Simulation summary

| Crystal | Space group | Case | Theory | Remark | Classical barrier for hole capture at charge state -1 (configuration-coordinate diagram) [eV] |
|---|---|---|---|---|---|
| monoclinic hafnium dioxide | #14 | Ni_Hf, M_tot = 2 μ_B at q = 0, M_tot = 1 μ_B at q = -1 | DD-r2SCAN | the spin is unsure; a lower electronic state was found; the carrier changes its orbital on the way; the host also self-traps holes; from an extrapolated curve; such barriers missed their lab check, and real ones can be far lower | 0.01 |